Formula & Symmetry & Case & Method & Remark & Result & measured \\
\hline
tetragonal VO & No. 139 & at 4 GPa & PBE+U & - & largest atomic spin magnetic moment 2.500 μ_B & - \\
tetragonal MnLi$_{6}$O$_{4}$ & No. 137 & - & PBE+U & - & cell volume per atom 9.5 Å³ per atom & - \\
orthorhombic Al$_{3}$YSc$_{2}$O$_{9}$ & No. 65 & at 6 GPa & PBE & - & unit cell dimension a 5.152 angstrom; lattice parameter b 15.52 angstrom; length of lattice vector c 3.643 angstrom; calculated density 4.605 g/cm3; mean nearest-neighbour distance 1.920 angstrom; shortest Al–neighbor distance in the first coordination shell 1.803 angstrom & - \\
cubic Cu$_{4}$NCl & No. 215 & - & PBE & - & average electron effective mass 0.54 m_0 & - \\
cubic InY$_{3}$N$_{4}$ & No. 221 & - & PBEsol & - & cell volume per atom 14.0 Å³ per atom & - \\
hexagonal Al$_{2}$Co$_{3}$Rh$_{3}$ & No. 187 & - & SevenNet-l3i5 (machine-learned potential) & - & modulus of rigidity (Hill average) 50.73 GPa; Young's modulus (Voigt–Reuss–Hill average) 139.6 GPa; C11 262.1 GPa; C12 167.7 GPa; C13 135.1 GPa; C33 286.5 GPa & - \\
monoclinic Mn$_{2}$CdO$_{3}$ & No. 12 & spins alternating (010) planes & PBEsol & - & calculated density 6.550 g/cm3; mean nearest-neighbour distance 2.189 angstrom & - \\
double perovskite NbScBa$_{2}$O$_{6}$ & - & +0.8% biaxial strain in the (001) plane & PBEsol & - & static k value 60.1 & unstrained NbScBa2O6 (phase not stated): static permittivity = 35.7 (ceramic, microwave) \\
SrPbTi2O6 & Pmm2 & +1.6% biaxial strain in the (100) plane & MACE-MPA-0 (machine-learned potential) & - & cell volume per atom 13.1 Å³ per atom & - \\
orthorhombic SnCsI$_{2}$Br & No. 74 & C2/m order & PBEsol & - & E$_{form}$ -1.20 eV per atom & - \\
trigonal Ga$_{3}$PAs$_{2}$ & No. 156 & - & PBEsol & - & cell volume per atom 21.8 Å³ per atom & - \\
monoclinic Hf$_{3}$NbO$_{8}$ & No. 10 & +3% uniaxial strain along [010] & r2SCAN & doubtful & density of states within about 0.4 eV of the Fermi energy 0.270 states/eV per atom; energy relative to the unstrained structure 11.60 meV per atom & - \\
wurtzite-derived ZnSiN$_{2}$ & - & +1.5% uniaxial strain along [100] & PBEsol & - & minimum optical phonon frequency ω$_{min}$ at the Γ point (imaginary modes negative) 140.3 cm^-1; average electronic part of the relative permittivity 5.173; orientationally averaged refractive index in the long-wavelength limit 2.274 & ZnSiN2 (Pna21): refractive index = 2.179 (film, at 676.4 nm, in the basal plane, TE min guided mode, assumed to be n_x) \\
trigonal GaInAsSb & No. 156 & -3.6% biaxial strain in the (0001) plane, other dimensions held & PBE & - & mean nearest-neighbour distance 2.592 angstrom; shortest As–neighbor distance in the first coordination shell 2.539 angstrom; longest As–neighbour distance in the first coordination sphere 2.636 angstrom & - \\
orthorhombic AsCl$_{3}$ & No. 19 & - & MACE-MPA-0+D3(BJ) (machine-learned potential) & - & E$_{form}$ -0.91 eV per atom & - \\
cubic In$_{2}$O & No. 224 & - & PET-MAD-S 1.6 (machine-learned potential) & - & cell volume per atom 20.6 Å³ per atom & - \\
orthorhombic HgSrPBr & No. 25 & -1% uniaxial strain along [010] & r²SCAN+D3(BJ) & - & calculated E$_{g}$^dir 1.161 eV & - \\
tetragonal Al$_{4}$Ag & No. 139 & - & PBEsol & - & calculated density 4.421 g/cm3; mean nearest-neighbour distance 2.815 angstrom; unit cell dimension a 2.871 angstrom; length of lattice vector c 19.67 angstrom; mean Ag-site bond distance (CN = 12) 2.830 angstrom & - \\
cubic PbZrSr$_{2}$O$_{6}$ & No. 225 & on the lattice of Ba2ZrPbO6 & HSE06@PBE & - & calculated E$_{g}$^dir 4.106 eV & - \\
trigonal TaTiTe$_{4}$ & No. 164 & -4.5% uniaxial strain along [11-20], other dimensions held & LDA & - & density of states within about 0.2 eV of the Fermi energy 0.605 states/eV per atom; energy relative to the unstrained structure 21.24 meV per atom; stress along the uniaxial loading direction (positive for tension) -6.160 GPa & - \\
monoclinic Zn$_{5}$HgTe$_{6}$ & No. 8 & -1% biaxial strain in the (100) plane & PBEsol & - & harmonic average of the effective mass of holes over crystal directions 0.159 m_0; energy relative to the unstrained structure 1.935 meV per atom; mean biaxial stress (tension positive) -1.014 GPa & - \\
TiYAl2O6 & P-3m1 & - & SevenNet-0 (machine-learned potential) & - & E$_{form}$ -3.04 eV per atom & - \\
trigonal MoZr$_{2}$N$_{3}$ & No. 164 & -2.4% uniaxial strain along [0001], other dimensions held & PBE & - & calculated band gap 0.00 eV & - \\
monoclinic Mo$_{4}$S$_{3}$Se$_{5}$ & No. 6 & +1% uniaxial strain along [100] & PET-OMAD-S+D3(BJ) (machine-learned potential) & - & energy relative to the unstrained structure 1.018 meV per atom; stress along the uniaxial loading direction (positive for tension) 1.823 GPa & - \\